DFT results

monoclinic PbBiMn2AlO8 in Cm, No. 8 by r2SCAN+rVV10 → density 6.98 g/cm³, energy above competing phases 38 meV/atom, cohesive energy 5.07 eV/atom
monoclinic actinium gallium nitride Ac2GaN3 in C2/c, No. 15 by r2SCAN → density 9.21 g/cm³, energy above competing phases -71 meV/atom, cohesive energy 5.19 eV/atom